Simulation summary

With the study of a defect in DD-RSH-CAM (with r2SCAN+rVV10's lattice and size correction), we obtain for an O vacancy defect in inverse perovskite Sr3GeO (space group Pnma) a distance of the anion vacancy's deepest level from a band edge, by DD-RSH-CAM of 0.26 eV and a defect's donor level by DD-RSH-CAM, below the conduction-band bottom of 0.26 eV.